Simulation summary

[r²SCAN] HfZr₃S₆ in C2/m: lattice constant a = 6.262 Å, lattice constant b = 10.83 Å, lattice constant c = 6.334 Å, density = 5.270 g/cm³, mean distance to the nearest neighbour = 2.540 Å, β of the conventional cell = 109.1 °
[r²SCAN] Cd2Zn4S3Se3 in Pm: lattice constant a = 6.985 Å, lattice constant b = 3.987 Å, lattice constant c = 9.893 Å